[MACE-MPA-0 (machine-learned potential)] cubic BiCu4In4Sb3 [P-43m, No. 215]: VRH shear modulus G = 10.13 GPa, Young's modulus E in the Hill approximation = 28.74 GPa, stiffness matrix element C11 = 87.08 GPa, stiffness matrix element C12 = 44.30 GPa, stiffness matrix element C44 = 5.82 GPa, ν (Hill average) = 0.418
[MACE-MPA-0 (machine-learned potential)] cubic Zn2AuTa [Fm-3m, No. 225]: VRH shear modulus G = 38.11 GPa, Young's modulus E in the Hill approximation = 104.2 GPa, stiffness matrix element C11 = 152.9 GPa, stiffness matrix element C12 = 120.0 GPa, stiffness matrix element C44 = 66.19 GPa, ν (Hill average) = 0.367
[PET-MAD-S 1.6 (machine-learned potential)] AgAuZnGeTe4 [I-4]: VRH shear modulus G = 16.87 GPa, Young's modulus E in the Hill approximation = 45.23 GPa, stiffness matrix element C11 = 63.20 GPa, stiffness matrix element C12 = 42.45 GPa, stiffness matrix element C13 = 39.98 GPa, stiffness matrix element C33 = 56.54 GPa
[SevenNet-0 (machine-learned potential)] tetragonal Ga2La4O [I4/mmm, No. 139]: VRH shear modulus G = 12.21 GPa, Young's modulus E in the Hill approximation = 34.37 GPa, stiffness matrix element C11 = 117.0 GPa, stiffness matrix element C12 = 59.06 GPa, stiffness matrix element C13 = 37.56 GPa, stiffness matrix element C33 = 77.60 GPa
[DFT-r2SCAN] VNiIrPt [Pmmm] (remark: doubtful): VRH shear modulus G = 139.5 GPa, Young's modulus E in the Hill approximation = 356.6 GPa, ν (Hill average) = 0.278, longitudinal sound velocity v_l (polycrystalline) = 5.401 km s⁻¹, transverse elastic wave velocity in the polycrystal = 2.993 km s⁻¹, Debye characteristic temperature from elastic data = 419.5 K
[SevenNet-0 (machine-learned potential)] orthorhombic CaB2Se4 [Cccm, No. 66]: VRH shear modulus G = 17.02 GPa, Young's modulus E in the Hill approximation = 43.80 GPa, ν (Hill average) = 0.287, longitudinal sound velocity v_l (polycrystalline) = 3.685 km s⁻¹, transverse elastic wave velocity in the polycrystal = 2.015 km s⁻¹, Debye characteristic temperature from elastic data = 241.1 K
[DFT-PBEsol] monoclinic AlGa3P3N [Pm, No. 6]: VRH shear modulus G = 56.88 GPa, Young's modulus E in the Hill approximation = 143.5 GPa, largest normal-mode wavenumber at the simulation cell's Brillouin-zone center = 522.7 1/cm, mixing energy relative to Ga3AlP4 and Ga3AlN4 in the Pm structure = 112.7 meV per atom, ν (Hill average) = 0.262, Vickers hardness H_V from an empirical formula = 8.589 GPa
[PET-OMat-S (machine-learned potential)] cubic AlCu4Mg [F-43m, No. 216]: VRH shear modulus G = 47.77 GPa, Young's modulus E in the Hill approximation = 125.2 GPa, stiffness matrix element C11 = 156.5 GPa, stiffness matrix element C12 = 87.12 GPa, stiffness matrix element C44 = 59.19 GPa, ν (Hill average) = 0.311
[PET-OMAD-S (machine-learned potential)] InVO4 [Cmcm]: VRH shear modulus G = 41.51 GPa, Young's modulus E in the Hill approximation = 106.5 GPa, ν (Hill average) = 0.282, longitudinal sound velocity v_l (polycrystalline) = 5.414 km s⁻¹, transverse elastic wave velocity in the polycrystal = 2.982 km s⁻¹, Debye characteristic temperature from elastic data = 414.3 K
[PET-MAD-S 1.6 (machine-learned potential)] cubic AlAg2NaF6 [Fm-3m, No. 225]: VRH shear modulus G = 26.56 GPa, Young's modulus E in the Hill approximation = 70.72 GPa, stiffness matrix element C11 = 130.6 GPa, stiffness matrix element C12 = 39.41 GPa, stiffness matrix element C44 = 18.21 GPa, ν (Hill average) = 0.331
[PET-OMAD-S (machine-learned potential)] Ca2AuAl7 [P4mm]: VRH shear modulus G = 30.90 GPa, Young's modulus E in the Hill approximation = 79.83 GPa, stiffness matrix element C11 = 90.21 GPa, stiffness matrix element C12 = 45.96 GPa, stiffness matrix element C13 = 45.34 GPa, stiffness matrix element C33 = 127.6 GPa
[MACE-MPA-0 (machine-learned potential)] monoclinic HgZn3S2Se2 [C2, No. 5]: VRH shear modulus G = 23.90 GPa, Young's modulus E in the Hill approximation = 62.95 GPa, largest normal-mode wavenumber at the simulation cell's Brillouin-zone center = 276.6 1/cm, mixing energy relative to Hg2SSe and Zn2SSe in the I-42d structure = 11.14 meV per atom, ν (Hill average) = 0.317, longitudinal sound velocity v_l (polycrystalline) = 4.036 km s⁻¹